DFT results

Q: What does PBEsol give for intermetallic MgGa₂Al₂ (100) in I4/mmm (4.1 Å slab)?
A: The theoretical band-gap energy is 0.00 eV.

Task: estimate the LDA result for V_As⁰ (site 7 of 8) in indium aluminum arsenide In₅Al₃As₈ in Cm (32-atom simulation cell, with respect to the elemental phases) (remark: doubtful: it includes the strain energy of another functional's geometry).
Answer: energy of formation 2.70 eV